Li<sub>2</sub>MgIn (#225) / r²SCAN / bulk elastic modulus 33 GPa
ordered MgIn<sub>2.5</sub>Ga<sub>0.5</sub> (#123) / GGA-PBE / bulk elastic modulus 38 GPa
Lu<sub>2</sub>Fe<sub>15</sub>Al<sub>2</sub> (#166) / GGA-PBE / bulk elastic modulus 138 GPa
AgHgAuS<sub>2</sub> (#4), ISPIN = 1 / r²SCAN / bulk elastic modulus 58 GPa
ZrBeC (#187) / r²SCAN / bulk elastic modulus 217 GPa
LiIr2Sn (Fm-3m) / r²SCAN / bulk elastic modulus 196 GPa
Zr<sub>2</sub>Al<sub>3</sub>C<sub>4</sub> (#194) / GGA-PBE / bulk elastic modulus 190 GPa [measured: Zr2Al3C4 (P63mc): bulk modulus 195 GPa (ceramic)]
MgAu<sub>6</sub>Sb (#123) / r²SCAN+rVV10 / bulk elastic modulus 129 GPa
Ce<sub>2</sub>ThN (#129) / r²SCAN / bulk elastic modulus 67 GPa
Cr<sub>2</sub>SiO<sub>6</sub> (#136) / r²SCAN / bulk elastic modulus 274 GPa
CeOs<sub>5</sub>B<sub>4</sub> (#10) / r²SCAN / bulk elastic modulus 292 GPa
CsNbMo<sub>2</sub>S<sub>6</sub> (#174) / r²SCAN+rVV10 / bulk elastic modulus 31 GPa